| Formula | Theory | Remark | Closest Rh separation at the diffusion saddle point (lowest-barrier hop) [Å] | Height above the topmost atom of the clean surface at the saddle point of the lowest-barrier hop [Å] | Bader charge at the transition state for the most favourable hop [e] | abs(ms) of the adatom from Hirshfeld partitioning, saddle point of the lowest-barrier hop [μB] |
|---|---|---|---|---|---|---|
| a single S adatom on Rh(100) | r2SCAN+rVV10 | the program warned about an electronic state | 2.18 | 1.73 | -0.31 | 0.00 |